Crystal, Space group, Case, Theory, Remark, Change in the rigid work of separation per O atom (from the pure crystal's) [eV], "Peak traction (in rigid separation, estimated at r2SCAN's peak opening) [GPa]", "Relative change in the peak traction (from the pure crystal's, estimated at r2SCAN's peak opening) [%]"
Ru, P63/mmc, "cleavage through a sheet of interstitial O in the (0001) plane, 3.95 O per nm² or 1 per 4 primitive cells of the plane, neutral cell, cut between atomic planes 2.13 Å apart", RPBE on rescaled r2SCAN geometries, not checked against measurements, -2.74, 29.6, -15.2